AlB2-type tantalum diboride(11-20) slab, 6.2 Å film by GGA-PBEsol → surface formation energy 2.69 J/m2
indium gallium aluminum phosphide In2Ga2AlP5 [R3m], (11-20) surface plane, 7.9 Å film by GGA-PBEsol → surface formation energy 0.73 J/m2
Zn2AsBr(11-20) slab [R3m], 4.0 Å film by PET-OMAD-S (machine-learned potential) → surface formation energy 0.19 J/m2
CSi2 [C2/m], (010) surface, 8.1 Å film by GGA-PBE → surface formation energy 1.37 J/m2
zirconium titanium silicide ZrTiSi2 [Pmn2_1], (100) surface plane, 7.5 Å film by DFT-LDA (remark: doubtful: it includes the strain energy of another functional's geometry) → surface formation energy 2.16 J/m2
Co2ZnGe [Fm-3m], (110) surface, 4.0 Å film by GGA-PBE (remark: doubtful: it includes the strain energy of another functional's geometry) → surface formation energy 1.33 J/m2
hafnium tin oxide HfSnO4 [Cmmm], (010) surface plane, 13.6 Å film by LAK (remark: doubtful: it includes the strain energy of another functional's geometry) → surface formation energy 1.39 J/m2
Cd5SSe4(100) slab [Imm2], 4.3 Å film by r²SCAN+D3(BJ)-ATM (remark: doubtful: it includes the strain energy of another functional's geometry) → surface formation energy 0.41 J/m2